* C₂Hf₂N₅Ti₅ in C2/m: HSE density of states within about 0.4 eV of the Fermi level 0.263 states/eV per atom
* 4Ha-Se₂Ta, tantalum-site platinum (site 1 of 3), 1/16 substitution: r²SCAN+D3(BJ) (remark: doubtful: the cells may differ in a second way, such as a distortion that only some of them made, so their differences needn't come from the stated change) density of states within about 0.4 eV of the Fermi level 0.477 states/eV per atom